Calculated properties

At the PBEsol level, a cluster of 5 Ru atoms on the bare TiN(100) surface (most favorable adsorption geometry found, cluster unreacted with the surface) (remark: the same calculation in r2SCAN+rVV10 missed its lab check) shows an energy per atom to break the cluster up completely into isolated adatoms on the surface of 1.29 eV, a binding energy of one atom to the rest of the adsorbed cluster, relative to an isolated adatom (positive if bound) of 2.08 eV, an E_form per atom (vs. bulk metal) of 1.93 eV, a binding energy per atom relative to free atoms (positive = bound) of 5.84 eV and a ΔE of fission into supported clusters of size 3 and 2 of 2.75 eV.
At the PBEsol level, Sb_2 on Si(111):CH3, one CH3 per outermost Si atom (most favorable adsorption geometry found, cluster unreacted with the surface) (remark: the same calculation in r2SCAN+rVV10 missed its lab check) shows an energy per atom to break the cluster up completely into isolated adatoms on the surface of 1.74 eV, a binding energy of one atom to the rest of the adsorbed cluster, relative to an isolated adatom (positive if bound) of 3.48 eV and a binding energy per atom relative to free atoms (positive = bound) of 1.79 eV.
At the rev-vdW-DF2 level, the Ru3 cluster on a (101)-oriented α-cristobalite SiO2 substrate with NH2 at an areal density of 4.9 nm⁻² (most favorable adsorption geometry found, cluster unreacted with the surface) (remark: the same calculation in r2SCAN+rVV10 missed its lab check; may include a change of the surface itself; an atom lies within the surface; includes the cost of raising sunken adatoms to the surface; rests on an intact structure that is metastable against reacting with the surface; a cluster changed between flat and heaped in this method; the surface is metastable, as it has a lower form) shows an energy per atom to break the cluster up completely into isolated adatoms on the surface of 0.85 eV and a binding energy of one atom to the rest of the adsorbed cluster, relative to an isolated adatom (positive if bound) of 1.46 eV.
At the RPBE level, a 3-atom Ni cluster on bare tetragonal W2N(001), of the β-Mo2N type (lowest form found, unreacted with the surface) (remark: the same calculation in r2SCAN+rVV10 missed its lab check; rests on an intact structure that is metastable against reacting with the surface; the surface is metastable, as it has a lower form) shows an energy per atom to break the cluster up completely into isolated adatoms on the surface of -0.01 eV, a binding energy of one atom to the rest of the adsorbed cluster, relative to an isolated adatom (positive if bound) of 0.50 eV, an E_form per atom (vs. bulk metal) of 0.23 eV and a binding energy per atom relative to free atoms (positive = bound) of 3.90 eV.
According to RPBE, Cu_4 cluster adsorbed on Cu(100) (most favorable adsorption geometry found, cluster unreacted with the surface) (remark: the same calculation in r2SCAN+rVV10 missed its lab check; a larger cell may hold a lower, longer shape) has an energy per atom to break the cluster up completely into isolated adatoms on the surface of 0.26 eV, a binding energy of one atom to the rest of the adsorbed cluster, relative to an isolated adatom (positive if bound) of 0.40 eV, an E_form per atom (vs. bulk metal) of 0.29 eV, a binding energy per atom relative to free atoms (positive = bound) of 2.75 eV and a ΔE of fission into supported clusters of size 2 and 2 of 0.47 eV.
At the RPBE level, a supported Ag_5 cluster on θ-TaN(0001) terminated by a complete NH layer at the next N positions (most favorable adsorption geometry found, cluster unreacted with the surface) (remark: the same calculation in r2SCAN+rVV10 missed its lab check; a larger cell may hold a lower, longer shape; an idealized termination) shows an energy per atom to break the cluster up completely into isolated adatoms on the surface of 0.92 eV, a binding energy of one atom to the rest of the adsorbed cluster, relative to an isolated adatom (positive if bound) of 1.25 eV, an E_form per atom (vs. bulk metal) of 0.92 eV, a binding energy per atom relative to free atoms (positive = bound) of 1.10 eV and a ΔE of fission into supported clusters of size 3 and 2 of 1.21 eV.
At the HSE06+D3(BJ)//r2SCAN+rVV10 level, 6-atom tantalum cluster on an unsupported MoS2 monolayer with one out of 16 upper-layer S atoms missing (most favorable adsorption geometry found, cluster unreacted with the surface) (remark: the same calculation in r2SCAN+rVV10 missed its lab check; each separated part has a vacancy of its own; rests on an intact structure that is metastable against reacting with the surface) shows an energy per atom to break the cluster up completely into isolated adatoms on the surface of -0.46 eV and a ΔE of fission into supported clusters of size 4 and 2 of 0.75 eV.